Calculated properties

formula & system & theory & remark & result \\
\hline
metathesis reaction MoH(O)2I + SiH4 → MoH2(O)2 + SiH3I in the gas phase & - & ωB97M-V//ωB97X-D3(BJ) & - & transmission coefficient κ (Eckart tunneling, highest TS, 100 °C) 1; transmission coefficient κ (Eckart tunneling, highest TS, 200 °C) 1; transmission coefficient κ (Eckart tunneling, highest TS, 300 °C) 1; transmission coefficient κ (Eckart tunneling, highest TS, 400 °C) 1 \\
amorphous InGaZnO4 with a surface OH density of 6.9 nm⁻² & band of the symmetric Sn-C stretch of CH3 bonded to Sn (one mode per cell) at the reacting site before the step O-SnMe3* + H2O → O-SnMe2(OH)* + CH4 (earlier: SnMe4 binds at O-H and loses Me as CH4), 1.2 nm² cell & GGA-PBEsol & one small patch, and a learned potential made the glass & mean length of the bonds involved in the stretch 2.136 Å \\
regular bond between Hf and O near the interface of monoclinic HfO2(001) on non-crystalline SiO2 & 0.1 Å into the monoclinic HfO2 from interface 2, total charge 0, reaction: among the atoms of Hf-O + H2, a step that breaks Si-O and H-H and forms Si-H, Si-O and O-H & HISS & one path at one site in one model; not checked against measurements & EFS − EIS 1.33 eV \\
zinc-blende Si0.5Ge0.5 & vacancy-hydrogen pair (V_Ge–H_i), an ordered alloy, net spin 1 μB at charge 0 and 0 μB at charge -1 & r²SCAN & the same atoms are lower as another defect; the spin is unsure & mass-weighted lattice relaxation ΔQ between the 0 and -1 charge states 5.30 amu^½ Å; peak atomic displacement for the 0/-1 charge-state pair 0.51 Å \\
amorphous In-Ga-O with In:Ga = 1:2 & Ga atom (bonded to 5 O; 3.22 Å from the defect) at interstitial H (charge -1; as H on metal; nearest metals Ga at 1.6 Å, Ga at 1.8 Å, Ga at 2.9 Å, Ga at 3.1 Å and In at 3.2 Å) & HSE06 on r²SCAN geometries & such values missed their lab check; a learned potential made the glass; usually not the lowest form at this charge; includes a lasting rearrangement of the glass & ⁷¹Ga QCC (C_Q) 9.4 MHz \\
CH3CHCH/NiSi(010) (Ni/Si-terminated, axis convention b < a < c) & - & rev-vdW-DF2 & - & minimum adsorbate–surface C–Si distance 1.88 Å; minimum adsorbate–surface C–Ni distance 2.28 Å; maximum C-H bond length within the adsorbate 1.11 Å; r_max(C–C), adsorbate-internal bonds 1.52 Å \\
the reaction Rh(MeCp)(chd)* + O* → Rh(MeCp)* + cyclo[CH(O)CHCH2CH2CHCH]* on Rh(100) & chd: 1,3-cyclohexadiene & harmonic transition-state theory on rev-vdW-DF2 & this method missed its lab check on barriers; an adsorbed state has a lower form, perhaps behind a barrier; the path may rise further; only an estimate, as no saddle converged & log10(kf/s⁻¹) at 200 °C, per site at unit coverages 5.1; log10(kf/s⁻¹) at 300 °C, per site at unit coverages 6.2; log10(kf/s⁻¹) at 400 °C, per site at unit coverages 7.0 \\
Si-Si bond breaking in SiF2-Si by F⁻/NH4⁺ in water, edge site, ten-atom Si cage with H termination, (100)-face cluster model & 3 further explicit waters, etchant at 1 mol/L, its parts already together, associative path & PBE0-D3(BJ)/SMD//B3LYP-D4 & this method missed its lab check; the change with temperature is unreliable & base-10 logarithm of the per-bond Eyring rate in s⁻¹ at 80 °C and a pre-associated etchant concentration of 1 mol L⁻¹ 4.0 \\
O vacancy in the vicinity of the a-SiO2/a-Y2O3 interface & 0.2 Å into the amorphous SiO2 from interface 1, at a site bonded to 2 Si + 1 Y & TASK & one site in one model; not converged with the cell's size; the same calculation in HSE06 missed its lab check & +2/0 trap level above the valence band edge of amorphous Y2O3 0.78 eV \\
magnesium oxide (MgO) & substitutional platinum on the magnesium site (Pt_Mg), charge +1, spin 1/2, about D4h symmetry, nucleus: Pt with 6 O at 2.06 to 2.26 Å, part of the defect and with the most spin & HSE06 & transition-metal guests' couplings missed their lab check; much of the isotropic part may be the PAW potential's error; the orbital term is left out, and may be large & average of the three principal values of the ¹⁹⁵Pt hyperfine tensor -193 MHz \\
perovskite cell of 8 SrZrO3 units with 1 of its zirconium atoms replaced by carbon & stress-free, space group P1, pseudocubic axes a ≤ b ≤ c & PBEsol on r²SCAN+rVV10 geometries & not checked against measurements & site-averaged aa component of the Sr Born effective charge tensor 2.49 e; bb component of the Born effective charge tensor averaged over Sr sites 2.50 e; ⟨Z*cc⟩ of Sr 2.54 e; site-averaged aa component of the Zr Born effective charge tensor 5.48 e; bb component of the Born effective charge tensor averaged over Zr sites 5.50 e; ⟨Z*cc⟩ of Zr 5.48 e \\
tungsten thermal ALD on the W(110) surface by alternating W(CO)6 and H2O2 pulses & doses: 10 Pa for 2 s then 100 Pa for 10 s, with 5 s purges & a mean-field microkinetic model on optB88-vdW//rev-vdW-DF2 (worse than guessing on published processes) & this model missed its lab check; the model has no sink for the precursor's carbon, so any that stays limits growth; saturation is unsure, as dense layers rebuild the surface & minimum temperature of the ALD window, scanned from 50 to 400 °C 300 °C \\
the aqueous cleavage of the Sc-N bond of ScCl2(H2O)-NHSc(OH)2(H2O) (a cluster model of ScN) by OH⁻ & 3 further explicit waters, etchant at 1 mol/L, hydrolysis & PBE0-D3(BJ)/SMD//B3LYP-D4 & this method missed its lab check; the change with temperature is unreliable; the metal has fewer neighbors than in many solids, so may react far more easily than its film; the metal may hold too few waters; ωB97M-V's barriers on metals are below measured ones; forms with a further bridge, which can be much lower, were left out & log10 of the reaction rate per bond in 1/s from the Eyring equation at 80 °C with 1 M etchant 4.6 \\
OH-terminated α-cristobalite SiO2(101) with 4.9 single Si-OH groups per nm² & band of the O-H stretch of hydrogen-bonded OH bonded to Si (one mode per cell) at the reacting site after the step O-SiMe3* + MgCp2 → O-Mg(C5H5)* + Si(C5H5)Me3 (earlier: SiMe3(NMe2) binds at O-H and loses NMe2 as HNMe2), 1.6 nm² cell & GGA-PBEsol & the product may have lower forms & mean length of the bonds involved in the stretch 0.997 Å \\
polar o-ZrO2 co-doped on the cation sublattice with Sc (6.25%) and Mo (3.12%) & stress-free, one quasi-random Zr29Sc2MoO64 cell, uniform polarization reversal with the polar and spacer layers swapping roles & GGA-PBEsol & not checked against measurements; another path to the same state is lower & activation barrier for ferroelectric switching 91.0 meV per formula unit \\
(0001)-oriented α-Al2O3 with a hydroxylated surface (15.3 bridging OH sites/nm²) & band of the symmetric Al-O stretch of OH bonded to two Al (one mode per cell) at the reacting site after the step O-H* + (O)2HfCl2* → (O)3HfCl* + HCl (earlier: HfCl4 binds at O-H and loses Cl as HCl, then the grafted group loses Cl as HCl to another O-H), 1.4 nm² cell & GGA-PBEsol & the product may have lower forms & mean length of the bonds involved in the stretch 1.827 Å \\
Si–Si bond breaking by HF attack on Si(OH)3-SiH2F in water (cluster model for Si) & 3 further explicit waters, etchant at 1 mol/L, associative path & ωB97M-V/SMD//B3LYP-D4 & this method missed its lab check & electronic energy change from the isolated reactants to the product complex -181.0 kJ mol⁻¹ \\
S diffusion along the coincidence interface of Rh(111) with N-terminated WC-type TaN(0001) & matched at 16:13 surface cells, rotated by 13.9°, TaN strained by 1.5% and 1.5% & GGA-PBEsol & the same calculation in r2SCAN missed its lab check; an idealized interface & Em of the substitutional S–Rh vacancy pair along [-101] 1.83 eV; Em of the substitutional S–Rh vacancy pair along [1-21] 1.83 eV \\
β-phase ZrF4(-111) & reaction Zr(HCOO)4* → Zr vacancy + Zr(HCOO)4(g) at a top Zr atom (originally bonded to 6 F), 1.80 nm² cell & RPBE//r²SCAN+rVV10 & not checked against measurements; a state may be metastable & desorption energy of the etching product 0.33 eV \\
wurtzite beryllium oxide & substitutional erbium on the beryllium site (Er_Be) & r²SCAN with HSE06 band edges & the host's gap may be too narrow; the carriers may be the host's own; this method missed its lab check; 4f levels left out & donor level (+1/0) above Ev 8.03 eV; donor level (+1/0) below Ec 1.54 eV \\
dissociation of adsorbed SiH3N(CH3)2 into adsorbed N(CH3)2 and SiH3 on Si-terminated NbSi2(10-12) with 5.2 preadsorbed I atoms per nm² & 1.53 nm² cell & harmonic transition-state theory on optB88-vdW//rev-vdW-DF2 & the same calculation in rev-vdW-DF2 missed its lab check on clean surfaces' barriers; the layer rearranges into a higher form than its reference, and a lower one may exist; may be too fast, as any rise to the separated fragments isn't counted; further bonds break past the saddle & log10(reaction probability per collision from the gas) at 300 °C, site blocking by the layer ignored -13.9 \\
a rearranged form of fluorinated hexagonal La2O3(0001), with F, after replacing 2.5 O per nm² by 2 F each & 1.20 nm² cell & rev-vdW-DF2//r²SCAN+rVV10 & a rebuilt layer, which a real surface needn't reach & change in the vacuum level from the unmodified surface, with potentials aligned deep in the slab 0.17 eV \\
hydroxylated wurtzite ZnO(0001) with a bridging OH density of 5.6 × 10¹⁴ cm⁻² & Si atom (bonded to 3 H and Si) of intact adsorbed Si2H6, coverage 0.92 per nm² & r²SCAN ΔSCF on r²SCAN+rVV10 geometries & not checked against measurements; the slab has an unscreened polarization field; at best metastable, as a reacted form is lower; a bond of the surface opens & Si 2p3/2 XPS chemical shift referenced to the Si atom bonded to Si and 3 H in the free Si2H6 molecule -3.34 eV; initial-state Si 2p3/2 binding energy shift with respect to Si bound to 3 H and another Si in gaseous Si2H6 -1.65 eV; relaxation contribution to the Si 2p3/2 chemical shift, referenced to silicon bonded to 3 H and one Si in the free Si2H6 molecule -1.69 eV \\
octafluorocyclobutane adsorbed on Ge(100)-(2×1), with one OH and one H on each dimer, and every OH on the same side of the row & coverage 0.78 per nm², intact & ωB97M-V//r²SCAN+rVV10 & not checked against measurements & adsorption energy, negative when adsorption is favourable -0.44 eV \\